DFT results

We ran PBEsol on AlScZr<sub>2</sub> (space group P4mm) and found that its direction-averaged resistivity scaling figure of merit (ρ<sub>0λ</sub>) is 11.62 10⁻¹⁶ Ω m², its ab-plane ρ × λ is 9.286 10⁻¹⁶ Ω m², its c-axis resistivity scaling figure of merit (ρ<sub>0λ</sub>) is 23.43 10⁻¹⁶ Ω m², its VRH Poisson's ratio is 0.320, its longitudinal wave speed c<sub>L</sub> in a polycrystal is 5.212 km s⁻¹ and its v<sub>t</sub> (polycrystal) is 2.684 km s⁻¹.

We ran PBEsol on MgScZnSn (space group F-43m) and found that its direction-averaged resistivity scaling figure of merit (ρ<sub>0λ</sub>) is 9.291 10⁻¹⁶ Ω m².

We ran PBEsol on LaCuZn<sub>2</sub> (space group R3m) and found that its direction-averaged resistivity scaling figure of merit (ρ<sub>0λ</sub>) is 13.94 10⁻¹⁶ Ω m², its ab-plane ρ × λ is 12.20 10⁻¹⁶ Ω m², its c-axis resistivity scaling figure of merit (ρ<sub>0λ</sub>) is 19.46 10⁻¹⁶ Ω m², its VRH Poisson's ratio is 0.346, its longitudinal wave speed c<sub>L</sub> in a polycrystal is 3.864 km s⁻¹ and its v<sub>t</sub> (polycrystal) is 1.875 km s⁻¹.

When Pt2CuB (space group P-3m1, #164) is calculated with PBEsol, the direction-averaged resistivity scaling figure of merit (ρ<sub>0λ</sub>) is 15.23 10⁻¹⁶ Ω m², the ab-plane ρ × λ is 18.62 10⁻¹⁶ Ω m², the c-axis resistivity scaling figure of merit (ρ<sub>0λ</sub>) is 11.17 10⁻¹⁶ Ω m², the VRH Poisson's ratio is 0.406, the longitudinal wave speed c<sub>L</sub> in a polycrystal is 4.147 km s⁻¹ and the v<sub>t</sub> (polycrystal) is 1.653 km s⁻¹.

When Zr2CuSn (space group P4/mmm) is calculated with PBEsol, the direction-averaged resistivity scaling figure of merit (ρ<sub>0λ</sub>) is 10.41 10⁻¹⁶ Ω m², the ab-plane ρ × λ is 9.452 10⁻¹⁶ Ω m², the c-axis resistivity scaling figure of merit (ρ<sub>0λ</sub>) is 13.05 10⁻¹⁶ Ω m², the VRH Poisson's ratio is 0.346, the longitudinal wave speed c<sub>L</sub> in a polycrystal is 4.625 km s⁻¹ and the v<sub>t</sub> (polycrystal) is 2.243 km s⁻¹.

When HfPdGe<sub>2</sub> (space group P4/mmm) is calculated with PBEsol, the direction-averaged resistivity scaling figure of merit (ρ<sub>0λ</sub>) is 9.169 10⁻¹⁶ Ω m², the ab-plane ρ × λ is 11.04 10⁻¹⁶ Ω m², the c-axis resistivity scaling figure of merit (ρ<sub>0λ</sub>) is 6.848 10⁻¹⁶ Ω m² and the VRH Poisson's ratio is 0.422.

We ran PBEsol on MgNbRh<sub>2</sub> (space group P4/mmm) and found that its direction-averaged resistivity scaling figure of merit (ρ<sub>0λ</sub>) is 8.138 10⁻¹⁶ Ω m², its ab-plane ρ × λ is 9.094 10⁻¹⁶ Ω m², its c-axis resistivity scaling figure of merit (ρ<sub>0λ</sub>) is 6.725 10⁻¹⁶ Ω m², its VRH Poisson's ratio is 0.344, its longitudinal wave speed c<sub>L</sub> in a polycrystal is 4.936 km s⁻¹ and its v<sub>t</sub> (polycrystal) is 2.406 km s⁻¹.

When La<sub>2</sub>SbSe (space group R-3m) is calculated with PBEsol, the direction-averaged resistivity scaling figure of merit (ρ<sub>0λ</sub>) is 21.56 10⁻¹⁶ Ω m², the ab-plane ρ × λ is 23.23 10⁻¹⁶ Ω m², the c-axis resistivity scaling figure of merit (ρ<sub>0λ</sub>) is 18.85 10⁻¹⁶ Ω m², the VRH Poisson's ratio is 0.275, the longitudinal wave speed c<sub>L</sub> in a polycrystal is 4.150 km s⁻¹ and the v<sub>t</sub> (polycrystal) is 2.313 km s⁻¹.

When Ag<sub>2</sub>CuAl (space group P4mm) is calculated with PBEsol, the direction-averaged resistivity scaling figure of merit (ρ<sub>0λ</sub>) is 9.535 10⁻¹⁶ Ω m², the ab-plane ρ × λ is 9.102 10⁻¹⁶ Ω m², the c-axis resistivity scaling figure of merit (ρ<sub>0λ</sub>) is 10.54 10⁻¹⁶ Ω m², the VRH Poisson's ratio is 0.367, the longitudinal wave speed c<sub>L</sub> in a polycrystal is 4.504 km s⁻¹ and the v<sub>t</sub> (polycrystal) is 2.066 km s⁻¹.

When Ba<sub>2</sub>SrSc (space group P4mm) is calculated with PBEsol, the direction-averaged resistivity scaling figure of merit (ρ<sub>0λ</sub>) is 28.68 10⁻¹⁶ Ω m², the ab-plane ρ × λ is 28.83 10⁻¹⁶ Ω m², the c-axis resistivity scaling figure of merit (ρ<sub>0λ</sub>) is 28.40 10⁻¹⁶ Ω m², the VRH Poisson's ratio is 0.226, the longitudinal wave speed c<sub>L</sub> in a polycrystal is 2.638 km s⁻¹ and the v<sub>t</sub> (polycrystal) is 1.569 km s⁻¹.

We ran PBEsol on NbNi<sub>2</sub>Cu (space group I4/mmm) and found that its direction-averaged resistivity scaling figure of merit (ρ<sub>0λ</sub>) is 15.99 10⁻¹⁶ Ω m², its ab-plane ρ × λ is 15.48 10⁻¹⁶ Ω m², its c-axis resistivity scaling figure of merit (ρ<sub>0λ</sub>) is 17.11 10⁻¹⁶ Ω m², its VRH Poisson's ratio is 0.352, its longitudinal wave speed c<sub>L</sub> in a polycrystal is 5.787 km s⁻¹ and its v<sub>t</sub> (polycrystal) is 2.765 km s⁻¹.

When TaNiTi2 (space group P4/mmm) is calculated with PBEsol, the direction-averaged resistivity scaling figure of merit (ρ<sub>0λ</sub>) is 8.683 10⁻¹⁶ Ω m², the ab-plane ρ × λ is 7.136 10⁻¹⁶ Ω m², the c-axis resistivity scaling figure of merit (ρ<sub>0λ</sub>) is 15.32 10⁻¹⁶ Ω m², the VRH Poisson's ratio is 0.400, the longitudinal wave speed c<sub>L</sub> in a polycrystal is 4.754 km s⁻¹ and the v<sub>t</sub> (polycrystal) is 1.940 km s⁻¹.

When MoCu<sub>2</sub>Al (space group P4/mmm) is calculated with PBEsol, the direction-averaged resistivity scaling figure of merit (ρ<sub>0λ</sub>) is 12.55 10⁻¹⁶ Ω m², the ab-plane ρ × λ is 12.50 10⁻¹⁶ Ω m², the c-axis resistivity scaling figure of merit (ρ<sub>0λ</sub>) is 12.64 10⁻¹⁶ Ω m², the VRH Poisson's ratio is 0.297, the longitudinal wave speed c<sub>L</sub> in a polycrystal is 6.087 km s⁻¹ and the v<sub>t</sub> (polycrystal) is 3.270 km s⁻¹.

We ran PBEsol on Ba2Ag (space group I4/mmm) and found that its direction-averaged resistivity scaling figure of merit (ρ<sub>0λ</sub>) is 19.58 10⁻¹⁶ Ω m², its ab-plane ρ × λ is 17.80 10⁻¹⁶ Ω m², its c-axis resistivity scaling figure of merit (ρ<sub>0λ</sub>) is 24.46 10⁻¹⁶ Ω m², its VRH Poisson's ratio is 0.252, its longitudinal wave speed c<sub>L</sub> in a polycrystal is 2.435 km s⁻¹ and its v<sub>t</sub> (polycrystal) is 1.403 km s⁻¹.

We ran PBEsol on Ni<sub>2</sub>CuAl (space group I-4m2) and found that its direction-averaged resistivity scaling figure of merit (ρ<sub>0λ</sub>) is 8.819 10⁻¹⁶ Ω m², its ab-plane ρ × λ is 11.85 10⁻¹⁶ Ω m², its c-axis resistivity scaling figure of merit (ρ<sub>0λ</sub>) is 5.836 10⁻¹⁶ Ω m², its VRH Poisson's ratio is 0.327, its longitudinal wave speed c<sub>L</sub> in a polycrystal is 6.067 km s⁻¹ and its v<sub>t</sub> (polycrystal) is 3.077 km s⁻¹.

We ran PBEsol on Rh<sub>2</sub>CuSi (space group P4/mmm) and found that its direction-averaged resistivity scaling figure of merit (ρ<sub>0λ</sub>) is 12.17 10⁻¹⁶ Ω m², its ab-plane ρ × λ is 11.21 10⁻¹⁶ Ω m², its c-axis resistivity scaling figure of merit (ρ<sub>0λ</sub>) is 14.68 10⁻¹⁶ Ω m², its VRH Poisson's ratio is 0.328, its longitudinal wave speed c<sub>L</sub> in a polycrystal is 5.918 km s⁻¹ and its v<sub>t</sub> (polycrystal) is 2.994 km s⁻¹.